{"formula": "Ti₃VN₄ (titanium vanadium nitride)", "sg": "No. 65", "case": "-2.25% (001) biaxial strain", "xc": "r²SCAN", "longest Ti–neighbour distance in the first coordination sphere [Å]": 2.099, "out-of-plane strain ε⊥ for the (001) orientation [%]": 1.445}